DFT results

DFT (r2SCAN) gives TiPd₄Au₅ in P1̄, triclinic an average volume of titanium atoms by Bader partitioning of 9.8 Å3, an average volume of palladium atoms by Bader partitioning of 15.8 Å3 and an average volume of gold atoms by Bader partitioning of 17.7 Å3.
DFT (r2SCAN) gives dititanium carbide in P3̄m1, trigonal an average volume of titanium atoms by Bader partitioning of 13.2 Å3 and an average volume of carbon atoms by Bader partitioning of 13.4 Å3.
DFT (r2SCAN) predicts that NbWSi₄ in C2/m, monoclinic has an average volume of niobium atoms by Bader partitioning of 13.2 Å3, an average volume of tungsten atoms by Bader partitioning of 15.6 Å3 and an average volume of silicon atoms by Bader partitioning of 13.8 Å3.
DFT (r2SCAN) gives KNaSnF₆ in P312, trigonal an average volume of potassium atoms by Bader partitioning of 20.7 Å3, an average volume of sodium atoms by Bader partitioning of 8.3 Å3, an average volume of tin atoms by Bader partitioning of 9.3 Å3 and an average volume of fluorine atoms by Bader partitioning of 18.1 Å3.
DFT (r2SCAN) gives Mn₂Ni₉Ge in P4/mmm, tetragonal an average volume of manganese atoms by Bader partitioning of 10.1 Å3, an average volume of nickel atoms by Bader partitioning of 11.2 Å3 and an average volume of germanium atoms by Bader partitioning of 12.4 Å3.
r2SCAN+rVV10 gives CsGeSbTe₃ in P2₁/m, monoclinic an average volume of cesium atoms by Bader partitioning of 39.1 Å3, an average volume of germanium atoms by Bader partitioning of 22.1 Å3, an average volume of antimony atoms by Bader partitioning of 24.2 Å3 and an average volume of tellurium atoms by Bader partitioning of 44.4 Å3.
DFT (r2SCAN) gives SrRh₂P₄ in I4/mmm, tetragonal an average volume of strontium atoms by Bader partitioning of 18.8 Å3, an average volume of rhodium atoms by Bader partitioning of 19.3 Å3 and an average volume of phosphorus atoms by Bader partitioning of 17.8 Å3.
r2SCAN+U+rVV10 gives Tl₂SrVCl₆ in R3̄, rhombohedral an average volume of thallium atoms by Bader partitioning of 32.6 Å3, an average volume of strontium atoms by Bader partitioning of 18.3 Å3, an average volume of vanadium atoms by Bader partitioning of 11.2 Å3 and an average volume of chlorine atoms by Bader partitioning of 30.8 Å3.
r2SCAN+rVV10 gives Ni₃PtTe₈ in C2/m, monoclinic an average volume of nickel atoms by Bader partitioning of 12.7 Å3, an average volume of platinum atoms by Bader partitioning of 20.6 Å3 and an average volume of tellurium atoms by Bader partitioning of 27.6 Å3.
DFT (r2SCAN) gives tetragonal spinel zinc orthogermanate an average volume of zinc atoms by Bader partitioning of 9.6 Å3, an average volume of germanium atoms by Bader partitioning of 6.1 Å3 and an average volume of oxygen atoms by Bader partitioning of 11.8 Å3.
DFT (r2SCAN) predicts that MoPt₁₂Ga₃ in P4/mmm, tetragonal has an average volume of molybdenum atoms by Bader partitioning of 12.0 Å3, an average volume of platinum atoms by Bader partitioning of 16.4 Å3 and an average volume of gallium atoms by Bader partitioning of 10.5 Å3.
DFT (r2SCAN) predicts that Tl₂F₅ in C2/c, monoclinic has an average volume of thallium atoms by Bader partitioning of 15.9 Å3 and an average volume of fluorine atoms by Bader partitioning of 13.1 Å3.